Computed values

* RbSbO₂ (C2/c): r2SCAN+rVV10 K_0 31 GPa
* CaBe₂O₃ (Cmc2₁): HSE06 cell volume per atom 9 Å³ per atom
* wurtz-stannite Li₂CdGeO₄: PBE net magnetization 0.0 μ_B/atom
* Hg₃(AsO₄)Br (P2₁3): GW (G0W0 from HSE06) theoretical energy gap 3.7 eV
* Y₄AsP₂ (I4/mmm): r2SCAN mass per unit volume 4.53 g cm⁻³, energy relative to competing phases 56 meV per atom, cohesive energy E_c 5.26 eV per atom, total DOS at the Fermi energy 0.37 per eV per atom
* LiIn₂AlCl₆ (Imm2): r2SCAN+rVV10 formation energy per atom -1.5 eV per atom
* Y₂NH₃ (I4̄2d): r2SCAN formation energy per atom -1.1 eV per atom
* Hf7O4N6Cl2 (P-3m1): PBE cell volume per atom 14 Å³ per atom